DFT results

Calculations on MoReRh₂ (P4/mmm, #123) with DFT-PBEsol yield an Allen–Dynes logarithmic average frequency of 18.1 meV, a defect-free London length λ_L of 38 nm, an intrinsic coherence length ξ_0 of 105 nm, a superconducting gap variation over the Fermi surface of 63 % and a λ_ep⟨(ħω)²⟩ of 246 meV².
With DFT-PBEsol, we obtain for ZnAl₂ (P3̄m1, #164) an Allen–Dynes logarithmic average frequency of 17.5 meV, a defect-free London length λ_L of 24 nm, an intrinsic coherence length ξ_0 of 759 nm, a superconducting gap variation over the Fermi surface of 27 % and a λ_ep⟨(ħω)²⟩ of 309 meV².
With DFT-PBEsol, we obtain for Nb₅W (Cmmm, #65) an Allen–Dynes logarithmic average frequency of 14.6 meV, a defect-free London length λ_L of 35 nm, an intrinsic coherence length ξ_0 of 54 nm, a superconducting gap variation over the Fermi surface of 27 % and a λ_ep⟨(ħω)²⟩ of 290 meV².
Calculations on AcAgBi₂ (P4/nmm, #129) with DFT-PBEsol yield an Allen–Dynes logarithmic average frequency of 6.1 meV, a defect-free London length λ_L of 52 nm, an intrinsic coherence length ξ_0 of 2022 nm and a λ_ep⟨(ħω)²⟩ of 32 meV².
Calculations on RaBaPb₂ (Amm2, #38) with DFT-PBEsol yield an Allen–Dynes logarithmic average frequency of 6.2 meV and a λ_ep⟨(ħω)²⟩ of 13 meV².
Calculations on AcTc₂Ru₂Ge₂ (Cmmm, #65) with DFT-PBEsol yield an Allen–Dynes logarithmic average frequency of 19.4 meV and a λ_ep⟨(ħω)²⟩ of 93 meV².
With DFT-PBEsol, we obtain for CdIn3Sb4 (P-43m) an Allen–Dynes logarithmic average frequency of 6.8 meV and a λ_ep⟨(ħω)²⟩ of 48 meV².
With DFT-PBEsol, we obtain for La₃Th₂ (R3̄m, #166) an Allen–Dynes logarithmic average frequency of 7.5 meV, a defect-free London length λ_L of 61 nm, an intrinsic coherence length ξ_0 of 24 nm, a superconducting gap variation over the Fermi surface of 24 % and a λ_ep⟨(ħω)²⟩ of 90 meV².
Calculations on Ti₂NbGa (Cmcm, #63) with DFT-PBEsol yield an Allen–Dynes logarithmic average frequency of 20.3 meV, a defect-free London length λ_L of 76 nm, an intrinsic coherence length ξ_0 of 265 nm, a superconducting gap variation over the Fermi surface of 43 % and a λ_ep⟨(ħω)²⟩ of 238 meV².
With DFT-PBEsol, we obtain for Ni₂CuCdN (P4/mmm, #123) an Allen–Dynes logarithmic average frequency of 18.5 meV and a λ_ep⟨(ħω)²⟩ of 127 meV².
Calculations on ZrTcSi (P6̄2m, #189) with DFT-PBEsol yield an Allen–Dynes logarithmic average frequency of 25.0 meV and a λ_ep⟨(ħω)²⟩ of 161 meV².
Calculations on BiPdTe (P2₁3, #198) with DFT-PBEsol yield an Allen–Dynes logarithmic average frequency of 9.3 meV, a defect-free London length λ_L of 63 nm, an intrinsic coherence length ξ_0 of 3104 nm and a λ_ep⟨(ħω)²⟩ of 53 meV².
Calculations on LaRu2Ga2B (P4/mmm) with DFT-PBEsol yield an Allen–Dynes logarithmic average frequency of 18.4 meV and a λ_ep⟨(ħω)²⟩ of 85 meV².
Calculations on columbium carbide (NbC) (P6₃/mmc, #194) with DFT-PBEsol yield an Allen–Dynes logarithmic average frequency of 29.2 meV, a defect-free London length λ_L of 66 nm, an intrinsic coherence length ξ_0 of 31 nm, a superconducting gap variation over the Fermi surface of 28 % and a λ_ep⟨(ħω)²⟩ of 1267 meV².
With DFT-PBEsol, we obtain for ordered CuTe₀.₅Se₀.₅ (P4mm, #99) an Allen–Dynes logarithmic average frequency of 10.1 meV, a defect-free London length λ_L of 49 nm, an intrinsic coherence length ξ_0 of 994 nm and a λ_ep⟨(ħω)²⟩ of 90 meV².
With DFT-PBEsol, we obtain for La₃Ge (Pm3̄m, #221) an Allen–Dynes logarithmic average frequency of 8.1 meV, a defect-free London length λ_L of 65 nm, an intrinsic coherence length ξ_0 of 18 nm, a superconducting gap variation over the Fermi surface of 13 % and a λ_ep⟨(ħω)²⟩ of 121 meV².
With DFT-PBEsol, we obtain for Na₂Au (I4/mcm, #140) an Allen–Dynes logarithmic average frequency of 8.6 meV and a λ_ep⟨(ħω)²⟩ of 30 meV².
With DFT-PBEsol, we obtain for SrIrPb₃ (I4mm, #107) an Allen–Dynes logarithmic average frequency of 5.3 meV, a defect-free London length λ_L of 78 nm, an intrinsic coherence length ξ_0 of 3255 nm and a λ_ep⟨(ħω)²⟩ of 26 meV².
Calculations on Sc₃Be₂Si₂As (R3̄m, #166) with DFT-PBEsol yield an Allen–Dynes logarithmic average frequency of 29.2 meV and a λ_ep⟨(ħω)²⟩ of 313 meV².
With DFT-PBEsol, we obtain for RaSr₄ (I4/m, #87) an Allen–Dynes logarithmic average frequency of 5.4 meV and a λ_ep⟨(ħω)²⟩ of 7 meV².
Calculations on MgCdGa (F4̄3m, #216) with DFT-PBEsol yield an Allen–Dynes logarithmic average frequency of 12.4 meV and a λ_ep⟨(ħω)²⟩ of 92 meV².
With DFT-PBEsol, we obtain for TiPd₂Pt (I4/mmm, #139) an Allen–Dynes logarithmic average frequency of 16.5 meV and a λ_ep⟨(ħω)²⟩ of 45 meV².
Calculations on LaLuHg2 (Fm-3m) with DFT-PBEsol yield an Allen–Dynes logarithmic average frequency of 5.0 meV, a defect-free London length λ_L of 77 nm, an intrinsic coherence length ξ_0 of 135 nm, a superconducting gap variation over the Fermi surface of 70 % and a λ_ep⟨(ħω)²⟩ of 39 meV².
Calculations on Sc3AlN (Pm-3m) with DFT-PBEsol yield an Allen–Dynes logarithmic average frequency of 30.4 meV and a λ_ep⟨(ħω)²⟩ of 212 meV².
Calculations on RhPb₂ (I4/mmm, #139) with DFT-PBEsol yield an Allen–Dynes logarithmic average frequency of 5.1 meV, a defect-free London length λ_L of 68 nm, an intrinsic coherence length ξ_0 of 27 nm, a superconducting gap variation over the Fermi surface of 65 % and a λ_ep⟨(ħω)²⟩ of 76 meV².
Calculations on yttrium tritelluride (YTe₃) (Cmcm, #63) with DFT-PBEsol yield an Allen–Dynes logarithmic average frequency of 11.9 meV, a defect-free London length λ_L of 39 nm, an intrinsic coherence length ξ_0 of 12623 nm and a λ_ep⟨(ħω)²⟩ of 62 meV².
Calculations on LiZrIn₂ (P4/mmm, #123) with DFT-PBEsol yield an Allen–Dynes logarithmic average frequency of 13.2 meV, a defect-free London length λ_L of 49 nm, an intrinsic coherence length ξ_0 of 826 nm and a λ_ep⟨(ħω)²⟩ of 132 meV².
Calculations on Th₂SnTe (R3̄m, #166) with DFT-PBEsol yield an Allen–Dynes logarithmic average frequency of 8.4 meV and a λ_ep⟨(ħω)²⟩ of 39 meV².
Calculations on Tc₆RuRh (P6̄m2, #187) with DFT-PBEsol yield an Allen–Dynes logarithmic average frequency of 21.1 meV, a defect-free London length λ_L of 40 nm, an intrinsic coherence length ξ_0 of 74 nm, a superconducting gap variation over the Fermi surface of 56 % and a λ_ep⟨(ħω)²⟩ of 333 meV².
With DFT-PBEsol, we obtain for TiNbC₂ (P6₃/mmc, #194) an Allen–Dynes logarithmic average frequency of 31.8 meV, a defect-free London length λ_L of 71 nm, an intrinsic coherence length ξ_0 of 11 nm, a superconducting gap variation over the Fermi surface of 17 % and a λ_ep⟨(ħω)²⟩ of 1790 meV².
Calculations on PdAgBe₄ (F4̄3m, #216) with DFT-PBEsol yield an Allen–Dynes logarithmic average frequency of 29.0 meV and a λ_ep⟨(ħω)²⟩ of 614 meV².
With DFT-PBEsol, we obtain for LaDyAl4 (F-43m) an Allen–Dynes logarithmic average frequency of 15.5 meV, a defect-free London length λ_L of 76 nm, an intrinsic coherence length ξ_0 of 22 nm, a superconducting gap variation over the Fermi surface of 14 % and a λ_ep⟨(ħω)²⟩ of 374 meV².